Calculated properties

Pt<sub>4</sub>La<sub>3</sub>P<sub>2</sub> (C2/m, monoclinic); r²SCAN; elastic modulus c<sub>11</sub>: 156 GPa; elastic modulus c<sub>12</sub>: 104 GPa; elastic modulus c<sub>13</sub>: 92.2 GPa; elastic modulus c<sub>22</sub>: 203 GPa; elastic modulus c<sub>23</sub>: 105 GPa; elastic modulus c<sub>33</sub>: 163 GPa
Cs3PuO4(OH)2·H2O (P21/c); r²SCAN; elastic modulus c<sub>44</sub>: 8.6 GPa; elastic modulus c<sub>55</sub>: 7.8 GPa; elastic modulus c<sub>66</sub>: 8.9 GPa; elastic modulus c<sub>15</sub>: -1.0 GPa; elastic modulus c<sub>25</sub>: 0.7 GPa; elastic modulus c<sub>35</sub>: 1.8 GPa
Hf<sub>3</sub>Sc<sub>2</sub>MgN<sub>6</sub> (C2/m, monoclinic); r²SCAN; elastic modulus c<sub>11</sub>: 452 GPa; elastic modulus c<sub>12</sub>: 111 GPa; elastic modulus c<sub>13</sub>: 121 GPa; elastic modulus c<sub>22</sub>: 485 GPa; elastic modulus c<sub>23</sub>: 107 GPa; elastic modulus c<sub>33</sub>: 454 GPa
AlRu<sub>5</sub>Ta<sub>4</sub> (P4/mmm, tetragonal); r²SCAN; elastic modulus c<sub>11</sub>: 416 GPa; elastic modulus c<sub>12</sub>: 161 GPa; elastic modulus c<sub>13</sub>: 207 GPa; elastic modulus c<sub>33</sub>: 341 GPa; elastic modulus c<sub>44</sub>: 88.8 GPa; elastic modulus c<sub>66</sub>: 101 GPa